Computed values

intermetallic TaCuGa (space group Amm2, No. 38) was studied in DFT-r2SCAN, where its average net Bader charge per Ta atom equals 0.73 e, its average net Bader charge per Cu atom equals -0.45 e and its average net Bader charge per Ga atom equals -0.28 e.
Within DFT-r2SCAN, V12MnGe3 (space group Pmmm) is found to have a zz component of the Mn electric-field-gradient tensor in its principal axis system of 0.51 ×10²¹ V/m², an electric field gradient asymmetry η at the manganese nucleus of 0.29, an unsigned quadrupole coupling constant (QCC) of Mn of 4.03 MHz and a position of the highest-frequency peak in the manganese NQR spectrum of 1.19 MHz.
intermetallic Y3Mg3RhIr2 (space group P-62m, No. 189) was studied in DFT-r2SCAN, where its N(EF) including spin-orbit coupling equals 0.51 per eV per atom and its cohesive energy including spin-orbit coupling equals 4.61 eV atom⁻¹.
Within DFT-r2SCAN, intermetallic MgRh3Ga2 (space group P-3m1, No. 164) is found to have a worst-axis resistivity scaling figure of merit ρ0 × λ of 25.7 ×10⁻¹⁶ Ω m².
Within DFT-r2SCAN, ZrNbNi6 (space group P-6m2) is found to have an electron occupation of the 4d subshell per zirconium atom of 3.3, a band center ε_4d − EF of occupied Zr states of -3.30 eV, an electron occupation of the 4d subshell per niobium atom of 4.4, a band center ε_4d − EF of occupied Nb states of -3.35 eV, an electron occupation of the 3d subshell per nickel atom of 8.8 and a band center ε_3d − EF of occupied Ni states of -2.32 eV.
Within r2SCAN+rVV10, GaOCl (space group Pmmn) is found to have an unsigned quadrupole coupling constant (QCC) of O of 2.51 MHz, a position of the highest-frequency peak in the oxygen NQR spectrum of 0.746 MHz, a zz component of the Cl electric-field-gradient tensor in its principal axis system of -12.3 ×10²¹ V/m², an electric field gradient asymmetry η at the chlorine nucleus of 0.24, an unsigned quadrupole coupling constant (QCC) of Cl of 24.4 MHz and a position of the highest-frequency peak in the chlorine NQR spectrum of 12.3 MHz.
intermetallic PtAgAu14 (space group Amm2, No. 38) was studied in DFT-r2SCAN, where its enthalpy of formation equals -0.01 eV atom⁻¹.
Within DFT-r2SCAN, barium strontium copper oxide (BaSrCu2O4) (space group Amm2, No. 38) is found to have an enthalpy of formation of -1.88 eV atom⁻¹.
Within r2SCAN+U, cubic lead manganite is found to have a Pb 6s contribution to N(EF) in states per eV per Pb atom of 0.29, a Pb 6p contribution to N(EF) in states per eV per Pb atom of 0.017, a Mn 3d contribution to N(EF) in states per eV per Mn atom of 0.37 and an O 2p contribution to N(EF) in states per eV per O atom of 0.31.
barium lanthanum titanium oxide (BaLa2Ti3O10) (space group Cmcm, No. 63) was studied in DFT-r2SCAN, where its zz component of the Ba electric-field-gradient tensor in its principal axis system equals -17.9 ×10²¹ V/m², its electric field gradient asymmetry η at the barium nucleus equals 0.42, its unsigned quadrupole coupling constant (QCC) of Ba equals 102 MHz and its position of the highest-frequency peak in the barium NQR spectrum equals 52.5 MHz.
CdV2(P2O7)2 (space group P-1) was studied in r2SCAN+U, where its C45 equals 21.4 GPa, its C46 equals -0.8 GPa and its C56 equals 20.9 GPa.
rubidium cobalt rhodium selenide (Rb3CoRh2Se6) (space group C2/m, No. 12) was studied in DFT-r2SCAN, where its average net Bader charge per Rb atom equals 0.76 e, its average net Bader charge per Co atom equals 0.66 e, its average net Bader charge per Rh atom equals 0.36 e and its average net Bader charge per Se atom equals -0.61 e.
Within DFT-HSE06, Sn5GeSb4 (space group I4/mmm, No. 139) is found to have a calculated bandgap of 0.00 eV.
Rb3SiTe3 (space group C2/m, No. 12) was studied in r2SCAN+rVV10, where its average net Bader charge per Rb atom equals 0.78 e, its average net Bader charge per Si atom equals 0.74 e and its average net Bader charge per Te atom equals -1.03 e.
Ba4MgSi2N6 (space group Fddd, No. 70) was studied in r2SCAN shifted to the HSE06 gap, where its refractive index na at 589 nm equals 2.41, its refractive index nb at 589 nm equals 2.36 and its refractive index for 589 nm light polarised parallel to the c-axis equals 2.45.
Within r2SCAN+U, potassium nickel molybdenum oxide (K2NiMo2O8) (space group Cmce, No. 64) is found to have a largest on-site spin moment (sphere-integrated) of 1.69 μ_B and a total energy of the lowest non-AM ordering minus that of the lowest AM ordering of -3.7 meV per magnetic atom.